DFT results

crystal  space group  case  measured  functional  remark  surface energy σ [J/m²]
CoLiAs (001) surface  P4/nmm, tetragonal  6.1 Å slab  -  PBEsol  -  0.4
PtPd3Ni2Si3  Amm2  (010) surface, 10.6 Å film  -  r2SCAN  -  2.0
CuCo2 (11-20) surface  P-3m1, trigonal  4.9 Å slab  -  MEAM (force field)  -  1.8
CdPb2S2Se (10-10) surface  P-3m1, trigonal  7.1 Å slab  -  PBEsol  -  0.4
ordered Sc0.25Al0.75N (010) surface  Cm, monoclinic  4.8 Å slab  -  optB88-vdW  doubtful: it includes the strain energy of another functional's geometry  2.2
ordered Mg0.5Zn0.5Se (11-20) surface  R3m, rhombohedral  6.1 Å slab  -  RPBE  -  0.4
B1 lutetium monosulfide (110) surface  -  9.4 Å slab  -  PBEsol  -  1.3
CuPt-ordered Ga2PAs  R3m  (11-20) surface, 6.0 Å film  -  WC  doubtful: it includes the strain energy of another functional's geometry  0.8
zinc-blende gallium arsenide (110) surface  F-43m, cubic  8.1 Å slab  surface energy = 0.87 J/m² ((110) face, fracture energy, fracture experiments)  PBE  -  0.6
CrScC2 (11-20) surface  P63/mmc, hexagonal  6.5 Å slab  -  PBE  doubtful  2.6
AlAuS3 (010) surface  Cc, monoclinic  5.6 Å slab  -  PET-OMat-S (machine-learned potential)  -  0.2
Ga2AlN3 (10-10) surface  P-3m1, trigonal  5.2 Å slab  -  PBEsol  doubtful: it includes the strain energy of another functional's geometry  3.3
C54 TiGe2  Fddd  (100) surface, 7.5 Å film  -  MS2  doubtful: it includes the strain energy of another functional's geometry  1.9
Ti2HfN3 (10-10) surface  P-3m1, trigonal  8.0 Å slab  -  PET-MAD-S 1.6 (machine-learned potential)  -  2.8
MoZrP2 (11-20) surface  P-6m2, hexagonal  6.6 Å slab  -  PET-OMAD-S (machine-learned potential)  -  2.2
Zn3Cd3TeS2Se3 (10-10) surface  P31m, trigonal  6.3 Å slab  -  PET-OMAD-S (machine-learned potential)  -  0.3
CoAl (cobalt aluminide)  P63/mmc, hexagonal  (10-10) face, 9.3 Å slab  -  PBEsol  doubtful: the cells may differ in a second way, such as a distortion that only some of them made, so their differences needn't come from the stated change  1.2
CsCl (cesium chloride)  Pm-3m, cubic  (110) face, 8.4 Å slab  -  PET-OMat-S (machine-learned potential)  -  0.1
monoclinic ZrO2  P21/c  (001) surface, 5.3 Å film  ZrO2 (monoclinic, P21/c): mean surface energy = 1.9 J/m² (surface enthalpy, derived from calorimetric data)  rSCAN  doubtful: it includes the strain energy of another functional's geometry  1.4
C40 tantalum disilicide (0001) surface  P6422, hexagonal  8.7 Å slab  -  PBEsol  -  2.6
TiGeSi  C2/c  (010) surface, 16.7 Å film  -  PBE  doubtful: it includes the strain energy of another functional's geometry  1.4
ordered PtGe0.5Si0.5 (010) surface  P21/m, monoclinic  7.3 Å slab  -  PBEsol  -  1.5
MoTaN2 (10-10) surface  P-3m1, trigonal  7.5 Å slab  -  PBE  doubtful: it includes the strain energy of another functional's geometry  2.1
AlNiPdMn (110) surface  P4mm, tetragonal  8.3 Å slab  -  PET-OMat-S (machine-learned potential)  -  1.4